Computed values

HSE06 run on amorphous HfO2 on amorphous Al2O3, Hf atom (bonded to 6 O at 2.00 to 2.23 Å; 2.7 Å from the defect's centre; 3.3 Å into the amorphous HfO2 from the interface) at an O vacancy (charge +2; 5.1 Å into the amorphous HfO2 from the interface) in a stack (remark: one small model of the interface; includes a wider rearrangement of the stack) finished: net charge on Hf from ground-state IAO population analysis = 1.53 e